Simulation summary

Compound  Symmetry  System  Method  Remark  Result
Au2Pt3  P-3m1  Cd-on-Au substitution, on 1 of 14 sublattice sites  LDA  -  electronic DOS in a window of about ±0.4 eV centered on the Fermi energy 0.944 states/eV per atom
CdNi4Yb  F-43m  Fe-on-Ni substitution, on 1 of 16 sublattice sites  r2SCAN  doubtful; 4f moments left out  electronic DOS in a window of about ±0.4 eV centered on the Fermi energy 0.828 states/eV per atom; net μ_spin per cell 8.076 μB
NiCu3Te4  P-43m  Sb-on-Te substitution, on 1 of 16 sublattice sites  r2SCAN  -  electronic DOS in a window of about ±0.4 eV centered on the Fermi energy 0.646 states/eV per atom
Co2MgP2  I4/mmm  Pd-on-Co substitution, on 1 of 10 sublattice sites  HSE06  -  electronic DOS in a window of about ±0.4 eV centered on the Fermi energy 0.368 states/eV per atom
La3CaTe4  Cmmm  -  optB88-vdW  -  electronic DOS in a window of about ±0.4 eV centered on the Fermi energy 0.530 states/eV per atom
1T-ZrTe2  P-3m1  -  r²SCAN+rVV10  doubtful  electronic DOS in a window of about ±0.4 eV centered on the Fermi energy 0.241 states/eV per atom
NiFe2Te2  -  two-dimensional structure  LDA  -  electronic DOS in a window of about ±0.4 eV centered on the Fermi energy 0.874 states/eV per atom; spin polarisation in the vicinity of the Fermi level -27.19 %; largest single-site spin moment (m_max) 2.267 μB
4Hc-TaSe2  P6_3mc  Hf-on-Ta substitution (site 1 of 2), on 1 of 16 sublattice sites  rVV10  -  electronic DOS in a window of about ±0.4 eV centered on the Fermi energy 0.668 states/eV per atom
Ni2Co2Pd2Ge3  Amm2  -  r2SCAN  doubtful  electronic DOS in a window of about ±0.4 eV centered on the Fermi energy 0.535 states/eV per atom; spin polarisation in the vicinity of the Fermi level -51.71 %
MgCu6Zn6  P6/mmm  neutral Zn vacancy (6-fold site), 39-atom cell  r2SCAN  -  electronic DOS in a window of about ±0.4 eV centered on the Fermi energy 0.285 states/eV per atom
ReNaF6  Fm-3m  W-on-Re substitution, on 1 of 4 sublattice sites  r2SCAN  doubtful: the run may have ended in a false, metastable or unconverged electronic or spin state  electronic DOS in a window of about ±0.4 eV centered on the Fermi energy 0.498 states/eV per atom; spin polarisation in the vicinity of the Fermi level 90.63 %; largest single-site spin moment (m_max) 1.246 μB
Zn11PdCa  P-1  neutral Zn vacancy (site 6 of 7), supercell of 26 atoms  OFR2  -  electronic DOS in a window of about ±0.4 eV centered on the Fermi energy 0.335 states/eV per atom
MoTaSe2Te2  P3m1  Sb-on-Te substitution (site 1 of 4), on 1 of 12 sublattice sites  rVV10  -  electronic DOS in a window of about ±0.4 eV centered on the Fermi energy 0.671 states/eV per atom; spin polarisation in the vicinity of the Fermi level -0.88 %
In4Ag2Au3  P3m1  -  LDA  -  electronic DOS in a window of about ±0.4 eV centered on the Fermi energy 0.359 states/eV per atom
Ga4RhIr2  I4/mmm  Ag-on-Rh substitution, on 1 of 4 sublattice sites  HISS  -  electronic DOS in a window of about ±0.4 eV centered on the Fermi energy 0.299 states/eV per atom
MnAu5Zn2  Pbam  neutral Mn vacancy, 32-atom cell  r²SCAN+rVV10  -  electronic DOS in a window of about ±0.4 eV centered on the Fermi energy 0.311 states/eV per atom; spin polarisation in the vicinity of the Fermi level -7.20 %; net μ_spin per cell 12.99 μB; largest single-site spin moment (m_max) 4.257 μB
ZnFe4W  F-43m  -  r2SCAN  -  electronic DOS in a window of about ±0.4 eV centered on the Fermi energy 0.594 states/eV per atom; spin polarisation in the vicinity of the Fermi level 17.98 %; largest single-site spin moment (m_max) 2.348 μB
Ba2Cu2CoO2SeS  Cmmm  -  PBEsol  -  electronic DOS in a window of about ±0.4 eV centered on the Fermi energy 0.467 states/eV per atom; spin polarisation in the vicinity of the Fermi level -54.14 %; largest single-site spin moment (m_max) 1.944 μB; enthalpy of mixing ΔH_mix from the I4/mmm end members Ba2Cu2CoO2S2 and Ba2Cu2CoO2Se2 2.448 meV per atom
Y5TeSe5  C2/m  -  r²SCAN+SOC  -  electronic DOS in a window of about ±0.4 eV centered on the Fermi energy 0.342 states/eV per atom
ZnSr4Ba  P4/mmm  Al-on-Zn substitution, on 1 of 4 sublattice sites  HSE06  -  electronic DOS in a window of about ±0.4 eV centered on the Fermi energy 1.003 states/eV per atom
Co3Al3Si  R-3m  -  PBEsol+SOC  -  electronic DOS in a window of about ±0.4 eV centered on the Fermi energy 0.565 states/eV per atom; largest single-site spin moment (m_max) 0.281 μB; max. abs. orbital moment on a single atom 0.007 μB
Ir2ThGe2  P4/nmm  neutral Th vacancy, supercell of 40 atoms  r2SCAN  -  electronic DOS in a window of about ±0.4 eV centered on the Fermi energy 0.443 states/eV per atom
Ni3Pt4CoSi4  Pm  neutral Si vacancy (next to 2 Co, 4 Ni and 3 Pt), supercell of 24 atoms  r2SCAN  -  electronic DOS in a window of about ±0.4 eV centered on the Fermi energy 0.577 states/eV per atom
Pd6SrSi4  P-6m2  Pt-on-Pd substitution (12-fold site), on 1 of 18 sublattice sites  HSE06  -  electronic DOS in a window of about ±0.4 eV centered on the Fermi energy 0.295 states/eV per atom